Computed values

At the r2SCAN+rVV10 level, a-As<sub>45</sub>Se<sub>55</sub> (remark: a learned potential made the glass; this method failed its lab check; its conductivities tend to be low) shows a vibrational thermal conductivity at 600 K in the Allen–Feldman model of 0.156 W m-1 K-1.
At the r2SCAN+rVV10 level, a-In<sub>0.65</sub>Ge<sub>0.22</sub>Zn<sub>0.13</sub>O<sub>1.545</sub> (remark: a learned potential made the glass; this method failed its lab check; its conductivities tend to be low) shows a vibrational thermal conductivity at 600 K in the Allen–Feldman model of 0.815 W m-1 K-1.
According to r2SCAN+rVV10, a-N<sub>0.535</sub>Si<sub>0.465</sub> (2.68 g/cm3) (remark: a learned potential made the glass; this method failed its lab check; its conductivities tend to be low) has a vibrational thermal conductivity at 100 K in the Allen–Feldman model of 0.472 W m-1 K-1, a vibrational thermal conductivity at 150 K in the Allen–Feldman model of 0.753 W m-1 K-1, a vibrational thermal conductivity at 200 K in the Allen–Feldman model of 0.965 W m-1 K-1, a vibrational thermal conductivity at 250 K in the Allen–Feldman model of 1.12 W m-1 K-1, a vibrational thermal conductivity at 400 K in the Allen–Feldman model of 1.38 W m-1 K-1 and a vibrational thermal conductivity at 500 K in the Allen–Feldman model of 1.47 W m-1 K-1.
According to r2SCAN+rVV10, a-Al<sub>0.57</sub>Zn<sub>0.37</sub>Si<sub>0.06</sub>O<sub>1.345</sub> (remark: a learned potential made the glass; this method failed its lab check; its conductivities tend to be low) has a vibrational thermal conductivity at 600 K in the Allen–Feldman model of 1.17 W m-1 K-1.
At the r2SCAN+rVV10 level, a-In<sub>0.56</sub>Ga<sub>0.24</sub>Zn<sub>0.2</sub>O<sub>1.4</sub> (remark: a learned potential made the glass; this method failed its lab check; its conductivities tend to be low) shows a vibrational thermal conductivity at 100 K in the Allen–Feldman model of 0.456 W m-1 K-1, a vibrational thermal conductivity at 150 K in the Allen–Feldman model of 0.589 W m-1 K-1, a vibrational thermal conductivity at 200 K in the Allen–Feldman model of 0.678 W m-1 K-1, a vibrational thermal conductivity at 250 K in the Allen–Feldman model of 0.739 W m-1 K-1, a vibrational thermal conductivity at 400 K in the Allen–Feldman model of 0.832 W m-1 K-1 and a vibrational thermal conductivity at 500 K in the Allen–Feldman model of 0.859 W m-1 K-1.
According to r2SCAN+rVV10, amorphous Hf70Te30 oxide (remark: a learned potential made the glass; this method failed its lab check; its conductivities tend to be low) has a vibrational thermal conductivity at 600 K in the Allen–Feldman model of 0.821 W m-1 K-1.
According to r2SCAN+rVV10, a-Si<sub>0.5</sub>Mg<sub>0.27</sub>Y<sub>0.23</sub>O<sub>1.615</sub> (remark: a learned potential made the glass; this method failed its lab check; its conductivities tend to be low) has a vibrational thermal conductivity at 600 K in the Allen–Feldman model of 1.03 W m-1 K-1.
At the r2SCAN+rVV10 level, a-Zn<sub>0.48</sub>Ge<sub>0.3</sub>Ga<sub>0.12</sub>W<sub>0.1</sub>O<sub>1.56</sub> (remark: a learned potential made the glass; this method failed its lab check; its conductivities tend to be low) shows a vibrational thermal conductivity at 600 K in the Allen–Feldman model of 0.737 W m-1 K-1.